First-principles data

When BaSn2S4 (Pnma) is calculated with r2SCAN+rVV10, the electrons per atom (filled shells, Ba 5p) is 6.0, the band centre from the valence band top (filled shells, Ba 5p) is -12.71 eV, the electrons per atom (filled shells, Sn 5s) is 1.5, the band centre from the valence band top (filled shells, Sn 5s) is -6.47 eV, the electrons per atom (filled shells, Sn 5p) is 1.8 and the electrons per atom (filled shells, S 3p) is 4.9. When HfPdAg (No. 12) is calculated with r²SCAN, the interband ε2 (3 eV) is 13 and the interband ε2 (5 eV) is 13. When Y2RuAg (No. 123) is calculated with r²SCAN, the reflectance (450 nm) is 45 %, the reflectance (550 nm) is 51 %, the reflectance (633 nm) is 53 % and the reflectance (650 nm) is 54 %. We ran r²SCAN on Y2PdPt5 (No. 55) and found that its mean Bader basin volume (Y) is 12.3 Å³, its mean Bader basin volume (Pd) is 16.9 Å³ and its mean Bader basin volume (Pt) is 19.2 Å³.